DFT results

Formula & Case & Method & Remark & Result \\
\hline
amorphous In-Zn oxide (In:Zn = 5:1) & O atom (bonded to 3 In and 1 Zn; to 3 In without the defect; 2.66 Å from the defect) at interstitial H (charge -1; as H on metal; nearest metals In at 1.8 Å, In at 1.9 Å, In at 3.0 Å, In at 3.5 Å and Zn at 3.6 Å) & LAK on r2SCAN geometries & such values missed their lab check; a learned potential made the glass; usually not the lowest form at this charge & ¹⁷O quadrupolar coupling constant C_Q 2.80 MHz \\
In-Ga-Zn oxide (amorphous, 1:1:4 metal atomic ratio) & Zn atom (bonded to 5 O; 3.80 Å from the defect) at interstitial H (charge -1; as a hydroxyl; nearest metals Zn at 2.5 Å, Zn at 2.7 Å, Zn at 2.8 Å, Zn at 2.8 Å and Ga at 3.0 Å) & DFT (r2SCAN) & not checked against measurements; a learned potential made the glass; metals trap two of the electrons, and in HSE06 such forms are almost never as stable as charge +1; without the cell's charged background, about 0.2 eV higher per unit of positive charge; with the core hole its sign may differ & Zn 1s binding energy shift in the initial-state approximation, relative to the Zn mean in the pristine film -0.18 eV; initial-state chemical shift of the Zn 1s XPS binding energy from the same atom's defect-free value 0.03 eV \\